Computed values

TiTaW$_{2}$Mo$_{4}$ [P4/mmm], +2.25% isotropic strain within the (001) plane
functional: PET-OMAD-S (machine-learned potential)
total energy per atom referenced to zero strain: 18.81 meV per atom
average in-plane stress (σ$_{xx}$ + σ$_{yy}$)/2 (tensile > 0): 8.489 GPa

LiLaBi$_{2}$ [P4/nmm], -0.75% strain applied along the [110] axis
functional: PET-OMat-S (machine-learned potential)
total energy per atom referenced to zero strain: 0.447 meV per atom
σ (uniaxial, tension positive): -0.680 GPa

GeSSe, sheet, -3% biaxial strain in its plane
functional: PBE+D3(BJ)
remark: doubtful
total energy per atom referenced to zero strain: 18.00 meV per atom

BiSbSe$_{2}$Te, free-standing 2D crystal, +4% uniaxial strain along the shortest lattice vector
functional: PET-MAD-S 1.6+D3(BJ) (machine-learned potential)
total energy per atom referenced to zero strain: 7.678 meV per atom
uniaxial stress as force per unit width (positive for tension): 1.940 N/m

WMoTe4, sheet, +2.4% biaxial strain in its plane
functional: PBE
total energy per atom referenced to zero strain: 12.86 meV per atom
mean normal membrane stress (tension positive): 2.269 N/m

Sc$_{4}$In$_{3}$N$_{7}$ [C2/m], uniaxial [010] strain of +2%, laterally clamped
functional: SevenNet-l3i5 (machine-learned potential)
total energy per atom referenced to zero strain: 4.454 meV per atom
σ (uniaxial, tension positive): 5.605 GPa

α-PbO2-type TiO$_{2}$, -0.5% isotropic strain within the (010) plane
functional: Buckingham (force field)
total energy per atom referenced to zero strain: 0.574 meV per atom
average in-plane stress (σ$_{xx}$ + σ$_{yy}$)/2 (tensile > 0): -1.863 GPa

Ba2ZnSb2 [Ibam], +0.5% biaxial strain in the (001) plane
functional: PET-MAD-S 1.6 (machine-learned potential)
total energy per atom referenced to zero strain: 0.397 meV per atom
average in-plane stress (σ$_{xx}$ + σ$_{yy}$)/2 (tensile > 0): 0.350 GPa

Sc2InGaO6 [R3], +1.5% biaxial strain in the (0001) plane, other dimensions held
functional: r2SCAN
total energy per atom referenced to zero strain: 7.278 meV per atom
average in-plane stress (σ$_{xx}$ + σ$_{yy}$)/2 (tensile > 0): 6.916 GPa

MoTe$_{2}$, free-standing 2D crystal, isotropic in-plane strain of +0.5%
functional: Stillinger-Weber (force field)
total energy per atom referenced to zero strain: 0.603 meV per atom
mean normal membrane stress (tension positive): 0.519 N/m

ordered In$_{0.5}$Ga$_{0.5}$P$_{0.5}$As$_{0.5}$ [P3m1], shear strain of +1.8% between the [1$\bar{1}$00] and [11$\bar{2}$0] directions
functional: WC
total energy per atom referenced to zero strain: 0.753 meV per atom
shearing stress (τ): 0.576 GPa

ordered In$_{0.5}$Al$_{0.5}$N [R$\bar{3}$m], ε$_{biax}$ = +1% in the (0001) plane, all other strains zero
functional: optB88-vdW
total energy per atom referenced to zero strain: 3.172 meV per atom
average in-plane stress (σ$_{xx}$ + σ$_{yy}$)/2 (tensile > 0): 4.526 GPa

InS, free-standing 2D crystal, isotropic in-plane strain of -1.5%
functional: PBEsol
total energy per atom referenced to zero strain: 3.917 meV per atom
mean normal membrane stress (tension positive): -1.297 N/m

MnBi [P6$_{3}$/mmc], +2.4% isotropic strain within the (0001) plane
functional: AM05
remark: doubtful
total energy per atom referenced to zero strain: 9.221 meV per atom

O3-NaScO2 [R-3m], -1.2% uniaxial strain along [0001]
functional: PBE
total energy per atom referenced to zero strain: 0.990 meV per atom
σ (uniaxial, tension positive): -1.937 GPa

Co$_{4}$Al$_{3}$Si [R3], ε$_{biax}$ = +1.6% in the (0001) plane, all other strains zero
functional: SevenNet-l3i5 (machine-learned potential)
total energy per atom referenced to zero strain: 7.535 meV per atom
average in-plane stress (σ$_{xx}$ + σ$_{yy}$)/2 (tensile > 0): 6.073 GPa

In$_{5}$GaTe$_{2}$Se$_{4}$ [P3m1], +1% strain applied along the [11$\bar{2}$0] axis
functional: PBE+D3(BJ)
total energy per atom referenced to zero strain: 0.457 meV per atom
σ (uniaxial, tension positive): 0.496 GPa

ordered RuGe$_{0.25}$Si$_{0.75}$ [R3], +2% isotropic strain within the (0001) plane
functional: PET-OMAD-S (machine-learned potential)
total energy per atom referenced to zero strain: 12.09 meV per atom
average in-plane stress (σ$_{xx}$ + σ$_{yy}$)/2 (tensile > 0): 7.177 GPa

ordered Ta$_{0.75}$Nb$_{0.25}$C [R$\bar{3}$m], ε$_{biax}$ = +3% in the (0001) plane, all other strains zero
functional: LDA
remark: doubtful
total energy per atom referenced to zero strain: 46.13 meV per atom

ordered In$_{0.5}$Ga$_{0.5}$Sb [P3m1], -1% isotropic strain within the (10$\bar{1}$0) plane
functional: LDA
total energy per atom referenced to zero strain: 1.971 meV per atom
average in-plane stress (σ$_{xx}$ + σ$_{yy}$)/2 (tensile > 0): -1.041 GPa

Ag3PO4 [C2/c], +2% biaxial strain in the (010) plane
functional: PET-OMat-S (machine-learned potential)
total energy per atom referenced to zero strain: 2.406 meV per atom
average in-plane stress (σ$_{xx}$ + σ$_{yy}$)/2 (tensile > 0): 1.282 GPa

FeCr$_{2}$S$_{4}$ [Fd$\bar{3}$m], -1.2% strain applied along the [110] axis
functional: SevenNet-0 (machine-learned potential)
total energy per atom referenced to zero strain: 0.410 meV per atom
σ (uniaxial, tension positive): -0.643 GPa

ordered WSe$_{1.75}$Te$_{0.25}$ [Pm], -1.6% isotropic strain within the (001) plane
functional: PBE+D3(BJ)
total energy per atom referenced to zero strain: 7.606 meV per atom
average in-plane stress (σ$_{xx}$ + σ$_{yy}$)/2 (tensile > 0): -3.761 GPa

CsGa7 [R-3m], +2% uniaxial strain along [0001], other dimensions held
functional: PET-OMat-S (machine-learned potential)
total energy per atom referenced to zero strain: 2.022 meV per atom
σ (uniaxial, tension positive): 1.261 GPa

MgCdTe2 [P3m1], -1.5% biaxial strain in the (0001) plane
functional: PET-MAD-S 1.6 (machine-learned potential)
total energy per atom referenced to zero strain: 3.163 meV per atom
average in-plane stress (σ$_{xx}$ + σ$_{yy}$)/2 (tensile > 0): -0.942 GPa

InB$_{2}$N$_{3}$ [Cmc2$_{1}$], -1.5% isotropic strain within the (100) plane
functional: PBEsol
total energy per atom referenced to zero strain: 8.675 meV per atom
average in-plane stress (σ$_{xx}$ + σ$_{yy}$)/2 (tensile > 0): -11.45 GPa

SbNbC$_{2}$, free-standing 2D crystal, -1.2% in-plane uniaxial strain perpendicular to the shortest lattice vector
functional: SevenNet-0 (machine-learned potential)
total energy per atom referenced to zero strain: 0.758 meV per atom
uniaxial stress as force per unit width (positive for tension): -0.765 N/m

SiGe5N8 [Pm], +0.75% biaxial strain in the (010) plane
functional: r2SCAN
total energy per atom referenced to zero strain: 1.870 meV per atom
average in-plane stress (σ$_{xx}$ + σ$_{yy}$)/2 (tensile > 0): 3.557 GPa

SnHf$_{5}$N$_{8}$ [R$\bar{3}$m], -3% isotropic strain within the (0001) plane
functional: MACE-MPA-0 (machine-learned potential)
total energy per atom referenced to zero strain: 26.24 meV per atom
average in-plane stress (σ$_{xx}$ + σ$_{yy}$)/2 (tensile > 0): -10.93 GPa

SnCuPF [P4/mmm], shear strain of +3% between the [001] and [100] directions
functional: PET-MAD-S 1.6 (machine-learned potential)
total energy per atom referenced to zero strain: 0.903 meV per atom
shearing stress (τ): 0.560 GPa

BiFe$_{2}$SbO$_{6}$ [Cm], +1% isotropic strain within the (100) plane
functional: SevenNet-0 (machine-learned potential)
total energy per atom referenced to zero strain: 1.020 meV per atom
average in-plane stress (σ$_{xx}$ + σ$_{yy}$)/2 (tensile > 0): 1.128 GPa

CoPd$_{3}$Cu$_{2}$Sn$_{6}$ [P$\bar{3}$m1], -2% strain applied along the [0001] axis
functional: r2SCAN
total energy per atom referenced to zero strain: 2.432 meV per atom
σ (uniaxial, tension positive): -2.466 GPa